Computed values

According to Boltzmann equation in r²SCAN, Li4UO5 (space group I4/m, #87) has an average relative linewidth ⟨Γ/ω⟩ at 300 K from the r2SCAN phonon Boltzmann equation of 11.61 %.
According to r²SCAN+rVV10, for its lowest face, ordered RhIn0.75Ga0.25 (space group P4/mmm, #123) has a surface formation energy per unit area of 1.56 J m⁻² and a workfunction ϕ of 4.81 eV.
According to r²SCAN, LiNb3O8 (space group P21/c) has a rigidity modulus of 61 GPa and an elastic modulus (E) of 154 GPa.
According to r²SCAN+rVV10, CuGa2AsS2 (space group I-4m2, #119) has an atomic volume of 19.7 Å³ per atom.
According to r²SCAN, PbUO4 (space group Pbcm) has a net spin moment of 0.00 μ_B/atom.
At the r²SCAN level, Hf2Ti3N4 (space group P-3m1) shows an atomic volume of 11.5 Å³ per atom.
According to r²SCAN, Zr2CuAl5 (space group Pbam, #55) has a rigidity modulus of 88 GPa and an elastic modulus (E) of 210 GPa.
According to r²SCAN, from the optical spectrum, Cu3Au-type Zr3In has a conduction-electron plasma energy of 3.78 eV.
At the GGA-PBEsol level, Ba2NbO4 (space group I4/mmm, #139) shows a rigidity modulus of 56 GPa and an elastic modulus (E) of 145 GPa.
At the r²SCAN level, a (1 1 0)-oriented surface of LaNiIn4 (space group Cmcm, #63) (NM calculation) shows an electron work function of 3.59 eV.
According to r²SCANh, spinel magnesium thiochromite has a calculated bandgap energy of 2.40 eV.
At the r²SCAN+rVV10 level, Ba5Cd2Sb4O2 (space group C2/m, #12) shows a rigidity modulus of 25 GPa and an elastic modulus (E) of 63 GPa.
According to Boltzmann equation in the hybrid HSE06, Gd3YO6 (space group R-3) (temperature: 300) (remark: without scattering by spins) has an orientationally averaged κ_ph at T = 300 K from the BTE with HSE06 force constants of 9.58 W/m-K, a lowest directional lattice thermal conductivity at 300 K from the Boltzmann transport equation with HSE06 of 9.02 W/m-K and a ratio of maximum to minimum directional lattice thermal conductivity at 300 K from the Boltzmann transport equation with HSE06 of 1.09.
At the r²SCAN, from the optical spectrum level, ScHfPd6 (space group P4/mmm, #123) shows a conduction-electron plasma energy of 4.01 eV.
At the r²SCAN+rVV10 level, a (0 1 0)-oriented surface of Cs2Te3 (space group Cmc21, #36) shows an E_surf of 0.25 J m⁻².
According to AMSET without the carriers' screening of phonons (r²SCAN's bands fitted to HSE06's, with spin-orbit coupling), BaSiP2 (space group C2/c, #15) has a POP share of the total hole scattering rate at 600 K (pure crystal) of 96 %, a ratio of the maximum p-type power factor along the best axis to the worst-axis power factor at the same carrier concentration (AMSET, 600 K) of 3.4, a (S²σ)_max for hole doping along the highest-PF axis (AMSET, T = 600 K) of 6.7 μW/(cm K²), an electrical conductivity σ computed with AMSET for 10¹⁹ cm⁻³ hole doping at 600 K of 2 S/cm and a hole mobility at p = 10¹⁹ cm⁻³ and 600 K (AMSET) of 1 cm²/Vs.